gaseous In(PH2) | ωB97X-D3(BJ) | μ 2.01 D
gaseous MoO(HCOO)(OH)Cl2 | ωB97X-D3(BJ) | μ 1.87 D
gaseous Bi(C15H39N4Si3) (C15H39N4Si3 has SMILES C[Si](C)(C)[N-]CCN(CC[N-][Si](C)(C)C)CC[N-][Si](C)(C)C), from the crystal with space group R-3, 2 formula units per primitive cell | rev-vdW-DF2 | μ 1.12 D | lowest normal-mode frequency (harmonic) 19 1/cm | average length of the Bi–N bonds 2.214 Å
gaseous MoH(N(CH3)2)(EtCp)2 | ωB97X-D3(BJ) | μ 1.72 D
gaseous MoO(HCOO)Cl2 | ωB97X-D3(BJ) | μ 4.06 D
gaseous SiHCl2OC(CF3)(CHC(CF3)(O)) | ωB97X-D3(BJ) | μ 0.62 D
gaseous WO(HCOO)(OH)Cl2 | ωB97X-D3(BJ) | μ 2.54 D
gaseous MoO(OOSi(OSiH3)3)(OH)Br2 | ωB97X-D3(BJ) | μ 4.47 D